When Mo dopant on the Si sublattice at the C core of the 90° Shockley partial on the basal plane in SiC (carborundum) [P6₃mc, no. 186] (4H polytype, Burgers vector 1/3⟨1-100⟩, line along ⟨11-20⟩, glide plane (0001), core structure: glide set, with the single-period reconstruction, one defect per 12.3 Å of line) is calculated with HSE06 on r2SCAN geometries (remark: not checked against measurements), the most stable charge state (at the core, Fermi level at mid-gap) is 0.00 e, the most stable charge state (in the bulk, Fermi level at mid-gap) is 0.00 e, the transition level above the bulk valence band (+2/+1, at the core) is 0.72 eV, the transition level above the bulk valence band (+1/0, at the core) is 0.78 eV, the transition level above the bulk valence band (0/-1, at the core) is 2.24 eV and the transition level above the bulk valence band (+2/+1, in the bulk) is 0.54 eV.
When a Te atom occupying a Sb lattice site in Al4 As1 Sb3 [P4̄3m, no. 215] (chemically ordered alloy) is calculated with HSE06 + a hydrogenic model with r2SCAN's band mass (remark: spin-orbit coupling matters here, and is left out; this method missed its lab check), the transition level above valence band (+1/0) is 1.40 eV and the transition level below conduction band (+1/0) is 0.02 eV.
When migration of the Sb interstitial in monoclinic zirconium oxide [P2₁/c, no. 14] (path: the lowest for long-range travel within one plane, charge -1) is calculated with HSE06 (remark: not checked against measurements), the migration barrier is 1.77 eV.
When the gas-phase ion-pair formation e⁻ + CrO2(NEtMe)2 → CrO2(NEtMe)⁻ + NEtMe⁺ (rearranged) + e⁻ is calculated with PBE0-D3(BJ)//ωB97X-D3(BJ) (remark: not checked against measurements; the double hybrid and the other functionals disagree), the thermochemical threshold energy at 0 K is 5.45 eV.